First-principles data

amorphous In56Mg26Si18 oxide by r2SCAN with HSE06's shift (remark: a learned potential made the glass) -> refractive index at 633 nm 1.890
amorphous Sn76Si14In10 oxide by r2SCAN with HSE06's shift (remark: a learned potential made the glass) -> refractive index at 633 nm 1.989
amorphous In90Al5Ge5 oxide by r2SCAN with HSE06's shift (remark: a learned potential made the glass) -> refractive index at 633 nm 2.113
amorphous In44Zn22Mg19Sn15 oxide by r2SCAN with HSE06's shift (remark: a learned potential made the glass) -> refractive index at 633 nm 2.055